DFT results

A substitutional Sb impurity adjacent to N at an interstitial site (Sb_Si–N_i) in diamond cubic Si in Fd-3m, No. 227 (charge +1, spin 1/2, about Cs symmetry, nucleus: Si with 1 N at 1.77 Å and 3 Si at 2.33 to 2.44 Å, 3.04 Å from the atom with the most spin) was studied in r²SCAN on HSE06 geometries (remark: sensitive to the k-mesh), where its Voronoi atomic spin population ρ equals 0.018 electrons.
Within HSE, an Al-for-La substitution (Al_La) in hexagonal La2O3 in P-3m1, No. 164 (charge -1, spin 1/2, about Cs symmetry, nucleus: La with 7 O at 2.32 to 2.73 Å, 3.86 Å from the atom with the most spin, mean of 2 alike) (remark: the cell is far too small for this state) is found to have a Voronoi atomic spin population ρ of 0.005 electrons, an integrated d spin density inside the atomic PAW sphere of 0.003 electrons and a f-orbital spin population in the atom's PAW sphere of 0.002 electrons.
Within r²SCAN on HSE06 geometries, a C-for-Si substitution adjacent to a Ge-for-Si substitution (C_Si–Ge_Si) in alpha-quartz SiO2 (charge -1, spin 1/2, about C1 symmetry, nucleus: O with 1 Si at 1.60 Å and 1 Ge at 1.90 Å, 1.9 Å from the atom with the most spin) (remark: this charge is never the stable one) is found to have a Voronoi atomic spin population ρ of 0.182 electrons.
Within r²SCAN on HSE06 geometries, an arsenic–gallium divacancy (Vac_As–Vac_Ga) in zinc-blende GaAs (charge -1, spin 1/2, about Cs symmetry, nucleus: Ga with 4 As at 2.46 Å, 4.03 Å from the atom with the most spin, mean of 2 alike) (remark: this charge is never the stable one) is found to have a Voronoi atomic spin population ρ of 0.018 electrons.
Within r²SCAN on HSE06 geometries, N at an interstitial site (N_i) in HfZrO4 in Pc, No. 7 (polar orthorhombic phase, Hf and Zr in alternate (001) planes, charge -2, spin 1/2, about C1 symmetry, nucleus: Hf with 8 O at 2.06 to 2.34 Å, 4.07 Å from the atom with the most spin) (remark: this charge is never the stable one) is found to have a Voronoi atomic spin population ρ of 0.023 electrons.
As on Si's site in β-Si3N4 in P63/m (charge -2, spin 1/2, about C1 symmetry, nucleus: Si with 4 N at 1.71 to 1.77 Å, 3.11 Å from the atom with the most spin) was studied in r²SCAN on HSE06 geometries (remark: this charge is never the stable one), where its Voronoi atomic spin population ρ equals 0.004 electrons.
Interstitial Ni in monoclinic HfO2 in P21/c (charge +1, spin 1/2, about Ci symmetry, nucleus: Hf with 7 O at 2.04 to 2.25 Å, 3.78 Å from the atom with the most spin, mean of 2 alike) was studied in HSE, where its Voronoi atomic spin population ρ equals 0.002 electrons and its integrated d spin density inside the atomic PAW sphere equals 0.002 electrons.
A Ti-for-Si substitution (Ti_Si) in 4H-SiC (4H polytype, charge -1, spin 1/2, on the quasi-cubic site of Si, about C1 symmetry, nucleus: Si with 4 C at 1.83 to 1.90 Å, 3.08 Å from the atom with the most spin, mean of 2 alike) was studied in PBEsol on HSE06 geometries (remark: not fully relaxed; sensitive to the k-mesh), where its Voronoi atomic spin population ρ equals 0.010 electrons.
Within DD-PBE0 on HSE06 geometries, C on O's site next to a vacancy of O in monoclinic ZrO2 in P21/c (charge -1, spin 1/2, on the O site with 4 Zr at a mean 2.21 Å and the O site with 3 Zr at a mean 2.09 Å, about C1 symmetry, nucleus: Zr with 6 O at 2.10 to 2.30 Å and 1 C at 2.19 Å, 6.19 Å from the atom with the most spin) is found to have a Voronoi atomic spin population ρ of 0.015 electrons.
C at an interstitial site (C_i) in zinc-blende SiGe in F-43m, No. 216 (an ordered alloy, charge -1, spin 1/2, about Cs symmetry, nucleus: Ge with 4 Si at 2.37 to 2.40 Å, 3.72 Å from the atom with the most spin, mean of 2 alike) was studied in HSE, where its Voronoi atomic spin population ρ equals 0.027 electrons, its site-projected net spin of s character (PAW sphere) equals 0.004 electrons, its atomic p spin population ρp (PAW sphere) equals 0.009 electrons and its integrated d spin density inside the atomic PAW sphere equals 0.002 electrons.